{"compound": "hexagonal SrCaCu10", "space_group": "P6/mmm", "system": "neutral Cu vacancy (V_Cu) (site 1 of 3), 36-atom supercell", "method": "DFT (PBE)", "mean outward shift of the defect site's first shell of neighbours [Å]": -0.022, "largest shift of a host atom [Å]": 0.144}
{"compound": "trigonal Al6P5N", "space_group": "P31m", "system": "neutral antisite N on the P sublattice (N_P) (site 1 of 2), 36-atom supercell", "method": "DFT (PBE)", "mean outward shift of the defect site's first shell of neighbours [Å]": -0.332, "largest shift of a host atom [Å]": 0.343}
{"compound": "ZrAs2", "space_group": "Pnma", "system": "neutral As vacancy (8-fold site), 24-atom cell", "method": "DFT-LDA", "mean outward shift of the defect site's first shell of neighbours [Å]": -0.066, "largest shift of a host atom [Å]": 0.198}
{"compound": "hexagonal CrMoCN", "space_group": "P-6m2", "system": "neutral Mo vacancy (V_Mo), 32-atom supercell", "method": "DFT (PBEsol)", "mean outward shift of the defect site's first shell of neighbours [Å]": -0.004, "largest shift of a host atom [Å]": 0.060}
{"compound": "C14 Laves phase ZrRe2", "system": "neutral Re vacancy (V_Re) (site 1 of 2), 36-atom supercell", "method": "r2SCAN meta-GGA", "mean outward shift of the defect site's first shell of neighbours [Å]": -0.054, "largest shift of a host atom [Å]": 0.084}
{"compound": "tetragonal La2NiZnSb4", "space_group": "P-4m2", "system": "neutral antisite Sb on the Ni sublattice (Sb_Ni), 32-atom supercell", "method": "DFT (PBE)", "mean outward shift of the defect site's first shell of neighbours [Å]": 0.310, "largest shift of a host atom [Å]": 0.317}
{"compound": "W3Mo2N5", "space_group": "Cm", "system": "neutral W vacancy (site 3 of 3), 30-atom cell", "method": "r2SCAN meta-GGA", "mean outward shift of the defect site's first shell of neighbours [Å]": 0.072, "largest shift of a host atom [Å]": 0.144}
{"compound": "monoclinic MgMnS2", "space_group": "Pm", "system": "neutral S vacancy (V_S) (next to 3 Mg and 2 Mn), 32-atom supercell", "method": "DFT (PBE)", "mean outward shift of the defect site's first shell of neighbours [Å]": -0.129, "largest shift of a host atom [Å]": 0.543}
{"compound": "triclinic SnSiGeO6", "space_group": "P1", "system": "neutral O vacancy (V_O) (site 5 of 6), 27-atom supercell", "method": "r2SCAN meta-GGA", "mean outward shift of the defect site's first shell of neighbours [Å]": -0.300, "largest shift of a host atom [Å]": 0.474}
{"compound": "monoclinic HfZrO4", "space_group": "Pc", "system": "neutral O vacancy (V_O) (site 4 of 4), 24-atom supercell", "method": "DFT (PBEsol)", "mean outward shift of the defect site's first shell of neighbours [Å]": -0.004, "largest shift of a host atom [Å]": 0.070}
{"compound": "Re2AlB2", "space_group": "Cmmm", "system": "neutral Al vacancy, 25-atom cell", "method": "DFT-LDA", "mean outward shift of the defect site's first shell of neighbours [Å]": -0.013, "largest shift of a host atom [Å]": 0.093}
{"compound": "trigonal MgCdHgS3", "space_group": "P3m1", "system": "neutral S vacancy (V_S) (next to 3 Cd and 1 Hg), 24-atom supercell", "method": "DFT (PBEsol)", "mean outward shift of the defect site's first shell of neighbours [Å]": -0.287, "largest shift of a host atom [Å]": 1.348}
{"compound": "monoclinic Ga3Al2Sb5", "space_group": "Cm", "system": "neutral antisite Al on the Ga sublattice (Al_Ga) (site 3 of 3), 30-atom supercell", "method": "DFT (PBE)", "mean outward shift of the defect site's first shell of neighbours [Å]": 0.004, "largest shift of a host atom [Å]": 0.004}
{"compound": "monoclinic GeSi2O6", "space_group": "C2", "system": "neutral O vacancy (V_O) (site 3 of 3), 36-atom supercell", "method": "DFT (PBEsol)", "mean outward shift of the defect site's first shell of neighbours [Å]": -0.264, "largest shift of a host atom [Å]": 0.573}
{"compound": "tetragonal HfZrSi2O8", "space_group": "I-4m2", "system": "neutral O vacancy (V_O) (site 1 of 2), 36-atom supercell", "method": "DFT-LDA", "mean outward shift of the defect site's first shell of neighbours [Å]": -0.234, "largest shift of a host atom [Å]": 0.246}
{"compound": "trigonal YScAlN3", "space_group": "P3m1", "system": "neutral antisite Y on the Sc sublattice (Y_Sc), 24-atom supercell", "method": "DFT (PBE)", "mean outward shift of the defect site's first shell of neighbours [Å]": 0.063, "largest shift of a host atom [Å]": 0.084}